Computed values

MoBa3N3 (P63/m) by Boltzmann equation in the hybrid HSE06 => relative coherence contribution to the lattice thermal conductivity at 300 K (BTE, HSE06) 6.34 %, average phonon linewidth-to-frequency ratio at 300 K from the Boltzmann transport equation with HSE06 4.03 %
SnCrSbO6 (P42nm) by Boltzmann equation in the hybrid HSE06 => relative coherence contribution to the lattice thermal conductivity at 300 K (BTE, HSE06) 0.83 %, mean fractional phonon linewidth ⟨Γ/ω⟩ at T = 300 K from HSE06 0.6 %
NaP4N7 (C2/c) by Boltzmann equation in the hybrid HSE06 => relative coherence contribution to the lattice thermal conductivity at 300 K (BTE, HSE06) 2.90 %, anisotropy factor κ_lat(max)/κ_lat(min) at T = 300 K from the BTE with the HSE06 hybrid functional 2.64, lattice contribution to the thermal conductivity at 300 K, minimized over direction (Boltzmann equation, HSE06 hybrid functional) 10.89 W/(m K), average phonon linewidth-to-frequency ratio at 300 K from the Boltzmann transport equation with HSE06 0.89 %, HSE06 lattice thermal conductivity κ_lat at 300 K, averaged over x, y and z 18.7 W/(m K)
orthorhombic perovskite strontium hafnium oxide (Pnma) by Boltzmann equation in the hybrid HSE06 => relative coherence contribution to the lattice thermal conductivity at 300 K (BTE, HSE06) 11.97 %, anisotropy factor κ_lat(max)/κ_lat(min) at T = 300 K from the BTE with the HSE06 hybrid functional 1.04, lattice contribution to the thermal conductivity at 300 K, minimized over direction (Boltzmann equation, HSE06 hybrid functional) 4.33 W/(m K), mean fractional phonon linewidth ⟨Γ/ω⟩ at T = 300 K from HSE06 2.8 %, HSE06 lattice thermal conductivity κ_lat at 300 K, averaged over x, y and z 4.42 W/(m K) [experimental value: thermal conductivity 4.54 W/(m K) (orthorhombic perovskite, ceramic, 298 K, 91% dense, laser flash)]
stannite CuZn2GaSe4 (I-42m) by Boltzmann equation in the hybrid HSE06 => relative coherence contribution to the lattice thermal conductivity at 300 K (BTE, HSE06) 1.93 %, anisotropy factor κ_lat(max)/κ_lat(min) at T = 300 K from the BTE with the HSE06 hybrid functional 1.14, lattice contribution to the thermal conductivity at 300 K, minimized over direction (Boltzmann equation, HSE06 hybrid functional) 8.12 W/(m K), mean fractional phonon linewidth ⟨Γ/ω⟩ at T = 300 K from HSE06 1.4 %, orientationally averaged κph at T = 300 K from the BTE with HSE06 force constants 8.50 W/(m K)
SrCa3O4 (Pm-3m) by Boltzmann equation in the hybrid HSE06 => relative coherence contribution to the lattice thermal conductivity at 300 K (BTE, HSE06) 3.70 %, anisotropy factor κ_lat(max)/κ_lat(min) at T = 300 K from the BTE with the HSE06 hybrid functional 1.00, lattice contribution to the thermal conductivity at 300 K, minimized over direction (Boltzmann equation, HSE06 hybrid functional) 10.50 W/(m K), average phonon linewidth-to-frequency ratio at 300 K from the Boltzmann transport equation with HSE06 2.93 %, orientationally averaged κph at T = 300 K from the BTE with HSE06 force constants 10.50 W/(m K), directionally averaged HSE06 κL at 300 K with 20 nm grains 3.78 W/(m K)
Ca2In2O5 (Pnma) by Boltzmann equation in the hybrid HSE06 => relative coherence contribution to the lattice thermal conductivity at 300 K (BTE, HSE06) 13.02 %, anisotropy factor κ_lat(max)/κ_lat(min) at T = 300 K from the BTE with the HSE06 hybrid functional 1.16, lattice contribution to the thermal conductivity at 300 K, minimized over direction (Boltzmann equation, HSE06 hybrid functional) 3.76 W/(m K), average phonon linewidth-to-frequency ratio at 300 K from the Boltzmann transport equation with HSE06 2.28 %, HSE06 lattice thermal conductivity κ_lat at 300 K, averaged over x, y and z 4.01 W/(m K)
nickel(II) selenate (Cmcm) by Boltzmann equation in the hybrid HSE06 => relative coherence contribution to the lattice thermal conductivity at 300 K (BTE, HSE06) 3.00 %, average phonon linewidth-to-frequency ratio at 300 K from the Boltzmann transport equation with HSE06 1.90 %
ordered Sn0.25Ge0.25Si0.5 (I-42d) by Boltzmann equation in the hybrid HSE06 => relative coherence contribution to the lattice thermal conductivity at 300 K (BTE, HSE06) 0.35 %, anisotropy factor κ_lat(max)/κ_lat(min) at T = 300 K from the BTE with the HSE06 hybrid functional 1.12, lattice contribution to the thermal conductivity at 300 K, minimized over direction (Boltzmann equation, HSE06 hybrid functional) 52.78 W/(m K), average phonon linewidth-to-frequency ratio at 300 K from the Boltzmann transport equation with HSE06 0.18 %, HSE06 lattice thermal conductivity κ_lat at 300 K, averaged over x, y and z 57.0 W/(m K)
CsZnScS3 (Cmcm) by Boltzmann equation in the hybrid HSE06 => relative coherence contribution to the lattice thermal conductivity at 300 K (BTE, HSE06) 6.40 %, anisotropy factor κ_lat(max)/κ_lat(min) at T = 300 K from the BTE with the HSE06 hybrid functional 4.34, lattice contribution to the thermal conductivity at 300 K, minimized over direction (Boltzmann equation, HSE06 hybrid functional) 0.82 W/(m K), average phonon linewidth-to-frequency ratio at 300 K from the Boltzmann transport equation with HSE06 2.42 %, HSE06 lattice thermal conductivity κ_lat at 300 K, averaged over x, y and z 2.21 W/(m K)
HfPrF7 (P21) by Boltzmann equation in the hybrid HSE06 => relative coherence contribution to the lattice thermal conductivity at 300 K (BTE, HSE06) 34.28 %, anisotropy factor κ_lat(max)/κ_lat(min) at T = 300 K from the BTE with the HSE06 hybrid functional 1.35, lattice contribution to the thermal conductivity at 300 K, minimized over direction (Boltzmann equation, HSE06 hybrid functional) 1.02 W/(m K), average phonon linewidth-to-frequency ratio at 300 K from the Boltzmann transport equation with HSE06 5.65 %, HSE06 lattice thermal conductivity κ_lat at 300 K, averaged over x, y and z 1.22 W/(m K)
Fe2O5Te (P21/c) by Boltzmann equation in the hybrid HSE06 => relative coherence contribution to the lattice thermal conductivity at 300 K (BTE, HSE06) 13.76 %, average phonon linewidth-to-frequency ratio at 300 K from the Boltzmann transport equation with HSE06 2.58 %
CuGdKO3 (C2/m) by Boltzmann equation in the hybrid HSE06 => relative coherence contribution to the lattice thermal conductivity at 300 K (BTE, HSE06) 6.62 %, mean fractional phonon linewidth ⟨Γ/ω⟩ at T = 300 K from HSE06 2.4 %
Sr2ZnO3 (C2/c) by Boltzmann equation in the hybrid HSE06 => relative coherence contribution to the lattice thermal conductivity at 300 K (BTE, HSE06) 27.08 %, HSE06 anisotropy ratio (max/min) of the lattice thermal conductivity at 300 K 1.35, κL along the lowest-κL direction (HSE06, 300 K) 1.60 W/(m K), mean fractional phonon linewidth ⟨Γ/ω⟩ at T = 300 K from HSE06 4.8 %, orientationally averaged κph at T = 300 K from the BTE with HSE06 force constants 1.93 W/(m K)
MgSnP2 (I-42d) by Boltzmann equation in the hybrid HSE06 => relative coherence contribution to the lattice thermal conductivity at 300 K (BTE, HSE06) 1.00 %, anisotropy factor κ_lat(max)/κ_lat(min) at T = 300 K from the BTE with the HSE06 hybrid functional 1.17, lattice contribution to the thermal conductivity at 300 K, minimized over direction (Boltzmann equation, HSE06 hybrid functional) 19.15 W/(m K), average phonon linewidth-to-frequency ratio at 300 K from the Boltzmann transport equation with HSE06 0.70 %, HSE06 lattice thermal conductivity κ_lat at 300 K, averaged over x, y and z 20.2 W/(m K)
ZnCa2AsN (P21/m) by Boltzmann equation in the hybrid HSE06 => relative coherence contribution to the lattice thermal conductivity at 300 K (BTE, HSE06) 4.86 %, anisotropy factor κ_lat(max)/κ_lat(min) at T = 300 K from the BTE with the HSE06 hybrid functional 1.81, lattice contribution to the thermal conductivity at 300 K, minimized over direction (Boltzmann equation, HSE06 hybrid functional) 2.66 W/(m K), average phonon linewidth-to-frequency ratio at 300 K from the Boltzmann transport equation with HSE06 2.27 %, orientationally averaged κph at T = 300 K from the BTE with HSE06 force constants 3.83 W/(m K), directionally averaged HSE06 κL at 300 K with 50 nm grains 2.1 W/(m K)
GaCdSbS (R3m) by Boltzmann equation in the hybrid HSE06 => relative coherence contribution to the lattice thermal conductivity at 300 K (BTE, HSE06) 0.50 %, anisotropy factor κ_lat(max)/κ_lat(min) at T = 300 K from the BTE with the HSE06 hybrid functional 1.11, lattice contribution to the thermal conductivity at 300 K, minimized over direction (Boltzmann equation, HSE06 hybrid functional) 10.83 W/(m K), average phonon linewidth-to-frequency ratio at 300 K from the Boltzmann transport equation with HSE06 1.04 %, HSE06 lattice thermal conductivity κ_lat at 300 K, averaged over x, y and z 11.6 W/(m K)
PtZnNa2O4 (P2/m) by Boltzmann equation in the hybrid HSE06 => relative coherence contribution to the lattice thermal conductivity at 300 K (BTE, HSE06) 2.94 %, anisotropy factor κ_lat(max)/κ_lat(min) at T = 300 K from the BTE with the HSE06 hybrid functional 3.53, lattice contribution to the thermal conductivity at 300 K, minimized over direction (Boltzmann equation, HSE06 hybrid functional) 4.29 W/(m K), average phonon linewidth-to-frequency ratio at 300 K from the Boltzmann transport equation with HSE06 2.11 %, HSE06 lattice thermal conductivity κ_lat at 300 K, averaged over x, y and z 8.6 W/(m K)
GaZn3AgS5 (P1) by Boltzmann equation in the hybrid HSE06 => relative coherence contribution to the lattice thermal conductivity at 300 K (BTE, HSE06) 3.49 %, anisotropy factor κ_lat(max)/κ_lat(min) at T = 300 K from the BTE with the HSE06 hybrid functional 1.31, lattice contribution to the thermal conductivity at 300 K, minimized over direction (Boltzmann equation, HSE06 hybrid functional) 4.59 W/(m K), average phonon linewidth-to-frequency ratio at 300 K from the Boltzmann transport equation with HSE06 1.99 %, orientationally averaged κph at T = 300 K from the BTE with HSE06 force constants 5.16 W/(m K), directionally averaged HSE06 κL at 300 K with 20 nm grains 1.09 W/(m K)
zircon scandium orthovanadate by Boltzmann equation in the hybrid HSE06 => relative coherence contribution to the lattice thermal conductivity at 300 K (BTE, HSE06) 21.65 %, anisotropy factor κ_lat(max)/κ_lat(min) at T = 300 K from the BTE with the HSE06 hybrid functional 1.02, lattice contribution to the thermal conductivity at 300 K, minimized over direction (Boltzmann equation, HSE06 hybrid functional) 3.50 W/(m K), average phonon linewidth-to-frequency ratio at 300 K from the Boltzmann transport equation with HSE06 4.35 %, orientationally averaged κph at T = 300 K from the BTE with HSE06 force constants 3.55 W/(m K), directionally averaged HSE06 κL at 300 K with 20 nm grains 2.85 W/(m K)
Cu2BeGeTe4 (I-4) by Boltzmann equation in the hybrid HSE06 => relative coherence contribution to the lattice thermal conductivity at 300 K (BTE, HSE06) 0.69 %, HSE06 anisotropy ratio (max/min) of the lattice thermal conductivity at 300 K 1.01, κL along the lowest-κL direction (HSE06, 300 K) 9.81 W/(m K), mean fractional phonon linewidth ⟨Γ/ω⟩ at T = 300 K from HSE06 1.1 %, orientationally averaged κph at T = 300 K from the BTE with HSE06 force constants 9.84 W/(m K)
manganese gallium oxide (Imma) by Boltzmann equation in the hybrid HSE06 => relative coherence contribution to the lattice thermal conductivity at 300 K (BTE, HSE06) 2.97 %, average phonon linewidth-to-frequency ratio at 300 K from the Boltzmann transport equation with HSE06 2.03 %
CaLiSb (Pnma) by Boltzmann equation in the hybrid HSE06 => relative coherence contribution to the lattice thermal conductivity at 300 K (BTE, HSE06) 3.00 %, anisotropy factor κ_lat(max)/κ_lat(min) at T = 300 K from the BTE with the HSE06 hybrid functional 1.53, lattice contribution to the thermal conductivity at 300 K, minimized over direction (Boltzmann equation, HSE06 hybrid functional) 2.77 W/(m K), average phonon linewidth-to-frequency ratio at 300 K from the Boltzmann transport equation with HSE06 1.80 %, HSE06 lattice thermal conductivity κ_lat at 300 K, averaged over x, y and z 3.69 W/(m K)
AlBiTeO6 (P312) by Boltzmann equation in the hybrid HSE06 => relative coherence contribution to the lattice thermal conductivity at 300 K (BTE, HSE06) 3.58 %, anisotropy factor κ_lat(max)/κ_lat(min) at T = 300 K from the BTE with the HSE06 hybrid functional 1.37, lattice contribution to the thermal conductivity at 300 K, minimized over direction (Boltzmann equation, HSE06 hybrid functional) 4.84 W/(m K), average phonon linewidth-to-frequency ratio at 300 K from the Boltzmann transport equation with HSE06 1.31 %, HSE06 lattice thermal conductivity κ_lat at 300 K, averaged over x, y and z 6.02 W/(m K)
stannite-type InZn2CuSe4 by Boltzmann equation in the hybrid HSE06 => relative coherence contribution to the lattice thermal conductivity at 300 K (BTE, HSE06) 1.88 %, anisotropy factor κ_lat(max)/κ_lat(min) at T = 300 K from the BTE with the HSE06 hybrid functional 1.04, lattice contribution to the thermal conductivity at 300 K, minimized over direction (Boltzmann equation, HSE06 hybrid functional) 7.77 W/(m K), average phonon linewidth-to-frequency ratio at 300 K from the Boltzmann transport equation with HSE06 1.70 %, HSE06 lattice thermal conductivity κ_lat at 300 K, averaged over x, y and z 7.87 W/(m K)
Al2GeSe (I-42d) by Boltzmann equation in the hybrid HSE06 => relative coherence contribution to the lattice thermal conductivity at 300 K (BTE, HSE06) 1.13 %, anisotropy factor κ_lat(max)/κ_lat(min) at T = 300 K from the BTE with the HSE06 hybrid functional 1.07, lattice contribution to the thermal conductivity at 300 K, minimized over direction (Boltzmann equation, HSE06 hybrid functional) 21.21 W/(m K), average phonon linewidth-to-frequency ratio at 300 K from the Boltzmann transport equation with HSE06 0.80 %, orientationally averaged κph at T = 300 K from the BTE with HSE06 force constants 22.15 W/(m K), directionally averaged HSE06 κL at 300 K with 20 nm grains 4.18 W/(m K)
orthorhombic CrVO4 (Cmcm) by Boltzmann equation in the hybrid HSE06 => relative coherence contribution to the lattice thermal conductivity at 300 K (BTE, HSE06) 0.85 %, mean fractional phonon linewidth ⟨Γ/ω⟩ at T = 300 K from HSE06 0.7 %
TiDySbO6 (P312) by Boltzmann equation in the hybrid HSE06 => relative coherence contribution to the lattice thermal conductivity at 300 K (BTE, HSE06) 3.04 %, anisotropy factor κ_lat(max)/κ_lat(min) at T = 300 K from the BTE with the HSE06 hybrid functional 1.21, κL along the lowest-κL direction (HSE06, 300 K) 6.33 W/(m K), average phonon linewidth-to-frequency ratio at 300 K from the Boltzmann transport equation with HSE06 1.68 %, orientationally averaged κph at T = 300 K from the BTE with HSE06 force constants 7.22 W/(m K)
Ni2AgTeO6 (P1) by Boltzmann equation in the hybrid HSE06 => relative coherence contribution to the lattice thermal conductivity at 300 K (BTE, HSE06) 4.09 %, average phonon linewidth-to-frequency ratio at 300 K from the Boltzmann transport equation with HSE06 2.20 %
MoLaN3 (C2/c) by Boltzmann equation in the hybrid HSE06 => relative coherence contribution to the lattice thermal conductivity at 300 K (BTE, HSE06) 9.00 %, anisotropy factor κ_lat(max)/κ_lat(min) at T = 300 K from the BTE with the HSE06 hybrid functional 1.90, lattice contribution to the thermal conductivity at 300 K, minimized over direction (Boltzmann equation, HSE06 hybrid functional) 2.57 W/(m K), mean fractional phonon linewidth ⟨Γ/ω⟩ at T = 300 K from HSE06 2.2 %, HSE06 lattice thermal conductivity κ_lat at 300 K, averaged over x, y and z 3.48 W/(m K)
SnZn2GeN4 (Pmn21) by Boltzmann equation in the hybrid HSE06 => relative coherence contribution to the lattice thermal conductivity at 300 K (BTE, HSE06) 0.40 %, anisotropy factor κ_lat(max)/κ_lat(min) at T = 300 K from the BTE with the HSE06 hybrid functional 1.19, lattice contribution to the thermal conductivity at 300 K, minimized over direction (Boltzmann equation, HSE06 hybrid functional) 41.26 W/(m K), average phonon linewidth-to-frequency ratio at 300 K from the Boltzmann transport equation with HSE06 0.58 %, HSE06 lattice thermal conductivity κ_lat at 300 K, averaged over x, y and z 46.5 W/(m K)
BaHf(BO3)2 (R-3c) by Boltzmann equation in the hybrid HSE06 => relative coherence contribution to the lattice thermal conductivity at 300 K (BTE, HSE06) 13.20 %, mean fractional phonon linewidth ⟨Γ/ω⟩ at T = 300 K from HSE06 3.2 %